Simulation summary

When InGeTe3 [P-31m] is calculated with HSE06+D3(BJ), the calculated largest energy gap near the Fermi level is 1.107 eV and the calculated HOMO-LUMO energy gap ΔEHL is 1.107 eV.
We ran PBEsol on scandium iridium oxide (Sc₆IrO₁₂) [R3̄] and found that its incompressibility is 173 GPa.
We ran LDA on the (110) surface of Ti8Ir2Ga [C2/m] (4.1 Å film) and found that its calculated band gap is 0.00 eV.
When zinc nitride (ZnN₆) [C2] is calculated with PET-OMAD-S (machine-learned potential), the G_Hill is 6.72 GPa, the E_VRH is 17.41 GPa, the νH is 0.296, the vL (polycrystal) is 3.076 km/s, the isotropic aggregate VS is 1.655 km/s and the elastic-constant Debye temperature TD is 225.8 K.
When Be2Zn2TeS3 [Cm] is calculated with PBEsol, the enthalpy of formation is -0.67 eV atom⁻¹.
We ran r2SCAN+rVV10 on the I_Br⁰ defect in Sr₂H₂BrI [P4mm] (24-atom cell, from the pure elements) (remark: doubtful: it includes the strain energy of another functional's geometry) and found that its formation enthalpy is 0.68 eV.
When the (110) surface of PtCu2Al [F-43m] (8.4 Å film) is calculated with r²SCAN, the work function Φ is 4.89 eV.
When a two-dimensional (2D) nanosheet of tungsten telluride is calculated with HSE06, the calculated largest energy gap near the Fermi level is 1.530 eV and the calculated HOMO-LUMO energy gap ΔEHL is 1.530 eV.